Simulation summary

Formula	System	Functional	Remark	Result
SiH4 on the chlorinated (-111) surface of monoclinic HfO2, carrying 2.3 terminal and 6.9 bridging Cl per nm²	molecularly adsorbed at 0.76 per nm²	RPBE-D3//r²SCAN+rVV10	not checked against measurements	E_ads (negative for stable adsorption) -0.20 eV
PH3 adsorbate on a bare germanium (100) substrate, p(2×2) buckled-dimer surface	molecularly adsorbed at 0.78 per nm²	RPA+rSE@PBEsol//r²SCAN+rVV10	not checked against measurements	E_ads (negative for stable adsorption) -0.89 eV
RuO4 + bare siloxane-terminated α-quartz SiO2(0001) system	molecularly adsorbed at 0.70 per nm²	CCSD(T)-corrected RPA+rSE//r²SCAN+rVV10	not checked against measurements	E_ads (negative for stable adsorption) -0.33 eV
H2O on a suspended single layer of MoS2	molecularly adsorbed at 0.72 per nm²	RPA+rSE@PBEsol//r²SCAN+rVV10	not checked against measurements; probably bound too strongly, as single excitations are large	E_ads (negative for stable adsorption) -0.14 eV
MoH2Cp2 adsorbed on Mo(110) precovered with 6.8 O per nm²	in-plane cell area 1.75 nm²	RPBE//rev-vdW-DF2	the same calculation in rev-vdW-DF2 missed its lab check on clean surfaces	adsorption energy (negative values indicate binding) -0.73 eV
phenol adsorbed on Si(100)-(2×1), with one OH and one H on each dimer, and every OH on the same side of the row	molecularly adsorbed at 0.85 per nm²	ωB97M-V//r²SCAN+rVV10	not checked against measurements	E_ads (negative for stable adsorption) -0.84 eV
C2H4 adsorbed on the Ru (0001) facet	-	rev-vdW-DF2	this method missed its lab check	adsorption energy (negative values indicate binding) -1.45 eV; formation energy relative to CH4(g) and H2(g) 0.90 eV
HCHO adsorbed on the Ni (111) facet	-	optB88-vdW//rev-vdW-DF2	the same calculation in rev-vdW-DF2 missed its lab check	adsorption energy (negative values indicate binding) -1.02 eV; formation energy taking CH4(g), H2O(g) and H2(g) as reference states 1.25 eV
SiHI3 adsorbed on the Cu (111) facet	-	optB88-vdW//rev-vdW-DF2	the same calculation in rev-vdW-DF2 missed its lab check; some starts fell apart, so it may be short-lived	adsorption energy (negative values indicate binding) -0.93 eV; formation energy taking HI(g), SiH4(g) and H2(g) as reference states -2.99 eV
Pt(MeCp)Me3 adsorbed on hydroxylated hexagonal La2O3(0001), with 10.0 OH per nm²	molecularly adsorbed at 0.83 per nm²	rev-vdW-DF2//r²SCAN+rVV10	not checked against measurements; one of several forms of this termination; the surface is metastable, as it has a lower form	E_ads (negative for stable adsorption) -0.63 eV
MeCHO adsorbed on TiN(111), with a full layer of O in the places of the next N	molecularly adsorbed at 1.08 per nm²	rev-vdW-DF2	not checked against measurements; an idealized termination; a bond of the surface opens	E_ads (negative for stable adsorption) -0.56 eV
SiH2(NEt2)2 adsorbed on fluorinated monoclinic ZrO2(-111), with 18.0 F per nm²	molecularly adsorbed at 0.75 per nm²	HSE06-D3//r²SCAN+rVV10	not checked against measurements; the surface is metastable, as it has a lower form; a bond of the surface opens	E_ads (negative for stable adsorption) -1.27 eV
CH3CCH adsorbate on PtSi(011) with Si termination, indexed with axes b < a < c	-	rev-vdW-DF2	this method missed its lab check	adsorption energy (negative values indicate binding) -2.24 eV; formation energy relative to CH4(g) and H2(g) 2.60 eV
OH adsorbed on fluorinated α-Al2O3(0001), with 15.3 bridging F per nm²	coverage 0.73 per nm², intact	r²SCAN+rVV10	not checked against measurements	E_ads (negative for stable adsorption) -0.15 eV
AlMe3 adsorbed on bare anatase TiO2(101)	coverage 0.86 per nm², intact	RPA+rSE@PBEsol//r²SCAN+rVV10	not checked against measurements; counts from the monomer, though the vapour can be largely dimers	E_ads (negative for stable adsorption) -1.79 eV
O2 adsorbate on the Hf/N-terminated HfN(100) facet	-	RPBE//rev-vdW-DF2	the same calculation in rev-vdW-DF2 missed its lab check; the program warned about an electronic state	adsorption energy (negative values indicate binding) -3.60 eV; formation energy relative to H2O(g) and H2(g) 1.12 eV